{"formula": "alpha-Al₂O₃", "case": "Cu–Ga defect pair (Cuᵢ–Ga_Al), charge 0, spin 1/2, about C3 symmetry, nucleus: O with 3 Al at 1.80 to 1.90 Å and 1 Cu at 2.16 Å, 2.31 Å from the atom with the most spin, mean of 3 alike", "xc": "HSE", "remark": "this charge is never the stable one", "p-projected spin magnetization within the atom's PAW sphere [electrons]": 0.082}
{"formula": "gas-phase ligand exchange W((CH3)3CN)2(N(CH3)2)2 + BH3 → WH((CH3)3CN)2(N(CH3)2) + BH2N(CH3)2", "xc": "ωB97X-D3(BJ)", "entropy of the singlet transition state for step 2 of 2 relative to the separated reactants at 298 K and 1 bar [J/(mol K)]": -176.5, "zero-point energy contribution to the transition-state enthalpy relative to the separated reactants (singlet pathway, step 2 of 2) [kJ/mol]": 16.4}
{"formula": "diffusion of the pair of substitutional S and a vacancy on Si sites in bulk C54 TiSi2", "xc": "GGA-PBEsol", "remark": "the same calculation in r2SCAN missed its lab check", "diffusion barrier [eV]": 0.99}
{"formula": "cleavage of the Hf–O bond by H₃PO₄ in water for the HfF₃-OHf(OH)₃ cluster model of HfO₂", "case": "3 additional explicit water molecules, 1 M etchant, pathway in which the metal first binds the incoming group", "xc": "ωB97M-V/C-PCM//B3LYP-D4", "remark": "this method missed its lab check; the metal has fewer neighbors than in many solids, so may react far more easily than its film; the metal may hold too few waters; ωB97M-V's barriers on metals are below measured ones; forms with a further bridge, which can be much lower, were left out", "free energy of activation ΔG_act (25 °C, max. rise from reactants or any prior minimum) [kJ/mol]": 62.1, "base-10 logarithm of the per-bond Eyring rate in s⁻¹ at 25 °C and an etchant concentration of 1 mol L⁻¹": 1.9}
{"formula": "Si(CH₃)₃(OH) adsorbed on the W (110) facet", "xc": "RPBE//rev-vdW-DF2", "remark": "the same calculation in rev-vdW-DF2 missed its lab check", "binding energy to the surface (negative if bound) [eV]": -0.18, "ΔEf [CH₄(g)/SiH₄(g)/H₂O(g)/H₂(g) reference] [eV]": 0.14}
{"formula": "MgAl2O4 spinel", "sg": "Fd-3m", "case": "Nb on Al's site", "xc": "DD-RSH-CAM", "highest stable charge state [e]": 2, "lowest stable charge state [e]": -1}
{"formula": "hexagonal La₂O₃", "sg": "P-3m1", "case": "Si atom occupying a La lattice site, μ_tot(q = 0) = 1 μB, μ_tot(q = -1) = 0 μB, q = -1 in a metastable atomic configuration", "xc": "HSE", "remark": "one charge is never the lowest (negative U); depends on the cell's size; from an extrapolated curve; such values missed their lab check", "ΔE_rel at q = -1, initial geometry q = 0 [eV]": 0.72, "HR factor, q = -1, starting at the q = 0 geometry": 23}
{"formula": "H-passivated Si(111) (initially one H per top-layer Si) with HF added at a coverage of 2.6 nm⁻²", "case": "recoil ejection of F from the surface, outward normal impulse on an outermost fluorine atom bound to 1 surface silicon atom, 1.15 nm² simulation cell at 0 K", "xc": "r²SCAN", "remark": "Bader's method divides the host's own bonds unreliably", "mean Bader charge ⟨q_Si⟩ of its bonding partners before the recoil [e]": 2.08}
{"formula": "monoclinic ZrO₂", "sg": "P2₁/c", "case": "Cl–C defect pair (Cl_O–C_O), charge -2, spin 1/2, on the O site with 4 Zr at a mean 2.21 Å and the O site with 3 Zr at a mean 2.09 Å, about C1 symmetry, nucleus: Zr with 6 O at 2.11 to 2.28 Å and 1 Cl at 2.41 Å, with the most spin", "xc": "HSE", "remark": "hardly checked against measurements for such a metal; much of the isotropic part may be the PAW potential's error; the isotropic part is numerically unsure by about 3 MHz; the orbital term is left out, and may be large; the isotropic part lacks core polarization", "isotropic component of the ⁹¹Zr hyperfine tensor [MHz]": 59.6}
{"formula": "RuO₂", "sg": "P4₂/mnm", "case": "one N atom captured by the O monovacancy", "xc": "PBEsol on rescaled r²SCAN geometries", "remark": "not checked against measurements; run without spin, though r2SCAN would give the crystal moments", "base-10 logarithm of the number of vacancies per host atom needed to bind half of the nitrogen atoms at 100 °C": -71.3, "base-10 logarithm of the number of vacancies per host atom needed to bind half of the nitrogen atoms at 400 °C": -39.3, "base-10 logarithm of the number of vacancies per host atom needed to bind half of the nitrogen atoms at 800 °C": -24.5}
{"formula": "monoclinic HfO₂", "sg": "P2₁/c", "case": "F–Nb defect pair (Fᵢ–Nb_Hf), charge 0, atom: F with 3 Hf at 2.14 to 2.46 Å and 6 O at 2.26 to 2.57 Å, part of the defect", "xc": "r²SCAN", "QTAIM atomic charge of F in the ground state [e]": -0.79}
{"formula": "an O dangling bond (backed by three Hf) with Cl in place of the O near the interface of amorphous HfO2 on monolayer MoS2", "case": "1.5 Å into the amorphous HfO2 from interface 2", "xc": "HSE06+D3(BJ)", "remark": "one site in one model", "net spin magnetic moment in charge state 0 [μB]": 0.00, "shortest interatomic distance from the Cl atom to a bonded neighbour, Hf, charge state 0 [angstrom]": 2.576, "IAO atomic charge of Cl for the defect in charge state 0 [e]": -0.32}
{"formula": "ordered AlSb₀.₁₂₅As₀.₈₇₅", "sg": "F-43m", "case": "Si atom occupying a Sb lattice site, alloy with an ordered atomic arrangement", "xc": "r²SCAN with HSE06 band edges", "remark": "this method missed its lab check", "highest stable charge state [e]": 0.00, "lowest stable charge state [e]": -1}
{"formula": "bilayer of GaSe-type Ga2SeTe (Te-Ga-Ga-Se from the bottom) on ZrSe2 in AbC AbbA stacking", "case": "bottom-up stacking notation, uppercase anions, strained into a commensurate 1×1 cell", "xc": "optB86b-vdW", "remark": "not checked against measurements; rough, as the gap is nearly or fully closed", "VBM relative to the vacuum level above [eV]": -5.246, "energy of the conduction band bottom with the top-side vacuum level set to zero [eV]": -5.248}
{"formula": "H at an interstitial site near the interface between the WS₂ monolayer and its amorphous HfO₂ overlayer", "case": "monolayer WS₂, 0.4 Å from interface 1, O CN = 1 at q = +1, Hf CN = 1 at q = -1", "xc": "HSE06+D3(BJ)", "remark": "one site in one model; one charge is only metastable; this method missed its lab check; includes rebonding", "unrelaxed 0 → +1 transition level above the valence band of monolayer WS₂ [eV]": 0.46, "Franck-Condon shift in the final state of the 0 → +1 charge transition [eV]": 3.52, "total mass-weighted displacement, +1/0 [amu^½ Å]": 5.7}
{"formula": "TiC", "sg": "Fm-3m", "case": "one O atom captured by the C monovacancy", "xc": "RPBE on rescaled r²SCAN geometries", "remark": "not checked against measurements", "base-10 logarithm of the number of vacancies per host atom needed to bind half of the oxygen atoms at 100 °C": -47.5, "base-10 logarithm of the number of vacancies per host atom needed to bind half of the oxygen atoms at 400 °C": -26.1, "base-10 logarithm of the number of vacancies per host atom needed to bind half of the oxygen atoms at 800 °C": -16.2}
{"formula": "S-adsorbed Ir(100) (θ = 0.9 S/nm², initially adsorbate-free surface)", "case": "removal of one surface atom as Ir(g), 1.18 nm² surface cell", "xc": "RPBE//r²SCAN+rVV10", "remark": "not checked against measurements; an upper bound", "energy required for removal at the least strongly held site found, any ligands being taken from the surface [eV]": 7.05}
{"formula": "perovskite BaZrO₃ with 1 Zn and 2 Ta both substituting for Zr per 8 formula units", "case": "energetically most favorable arrangement found, stress-free cell (P4/mmm)", "xc": "r²SCAN+rVV10", "remark": "not checked against measurements; its symmetry isn't settled", "average Ba bond length [angstrom]": 2.934, "shortest bond distance involving barium [angstrom]": 2.854, "effective coordination number (ECoN) of Ba": 11.8, "greatest distance of any Ba atom from its ideal site [angstrom]": 0.10, "average Zn bond length [angstrom]": 2.144, "shortest bond distance involving zinc [angstrom]": 2.059}
{"formula": "4H-SiC", "case": "O–Sc defect pair (Oᵢ–Sc_Si), 4H host, defect with charge 0 and Cs point-group symmetry", "xc": "HSE06 at r²SCAN's lattice", "d(O–C) at the defect [angstrom]": 1.355}
{"formula": "amorphous GaZnO_x (Ga/Zn = 1/1)", "case": "Ga atom (bonded to 4 O; 2.07 Å from the defect) at an O vacancy holding one H (charge +1; as H on metal; the missing O was bonded to 2 Ga and 1 Zn; nearest metals Ga at 1.5 Å, Ga at 2.1 Å, Zn at 2.3 Å, Ga at 3.3 Å and Ga at 3.4 Å)", "xc": "r²SCAN", "remark": "such values missed their lab check; a learned potential made the glass", "NQCC C_Q for Ga-71 [MHz]": 20.1, "ηQ": 0.87}
{"formula": "amorphous phase of In-Ga-Zn-O with 1:3:2 cation stoichiometry", "case": "In atom (bonded to 5 O; 3.25 Å from the defect) at an O vacancy (charge +2; the missing O was bonded to 2 Ga and 1 Zn; nearest metals Ga at 2.0 Å, Zn at 2.2 Å, Ga at 2.2 Å, Ga at 2.9 Å and Ga at 2.9 Å)", "xc": "LAK on r²SCAN geometries", "remark": "such values missed their lab check, which had only other elements; a learned potential made the glass", "¹¹⁵In NQCC (C_Q) [MHz]": -357}
{"formula": "amorphous phase of In-Ga-Zn-O with 2:1:1 cation stoichiometry", "case": "Zn atom (bonded to 4 O; to 5 O without the defect; 3.56 Å from the defect) at an O vacancy holding one H (charge -1; as H on metal; the missing O was bonded to 2 In and 1 Ga; nearest metals In at 2.0 Å, In at 2.1 Å, Ga at 2.1 Å, Zn at 2.7 Å and Zn at 3.2 Å)", "xc": "r²SCAN", "remark": "such values missed their lab check; a learned potential made the glass; it may ionize in a larger cell; metals trap two of the electrons, and in HSE06 such forms are almost never as stable as charge +1", "nuclear quadrupole coupling constant C_Q of ⁶⁷Zn [MHz]": 38.6, "ηQ": 0.31}
{"formula": "clean Pt(111) single-crystal surface", "case": "ordered monolayer of the phosphonic acid C10H6F17O3P (R-PO(OH)2 → RPO3* + H2, R = 1H,1H,2H,2H-perfluorodecyl), packing density 3 molecules/nm², 1 per supercell", "xc": "optB88-vdW on rev-vdW-DF2 geometries", "remark": "not checked against measurements", "energy change per molecule on reaction of the gas with the uncoated surface (negative if energy is released) [eV]": -1.01}
{"formula": "TiN/o-Hf₀.₅Zr₀.₅O₂/TiN stack in short circuit ((001)-oriented Pca2_1 film, Ti-terminated (111) electrodes)", "case": "8 cation planes thick, ordered alloy, rock-salt TiN strained to fit the film, abrupt single-domain model, polarization counted from cubic fluorite, with Y in place of all the outermost cations and 1/2 O removed for each outermost cation at its top interface, at the top electrode", "xc": "PBEsol with a finer k-mesh on r²SCAN+rVV10 geometries", "remark": "the same calculation in r2SCAN+rVV10 missed its lab check; includes any change in the interface's bonding", "ΔφBn on switching P from pointing toward the electrode to pointing away from it [eV]": 1.21}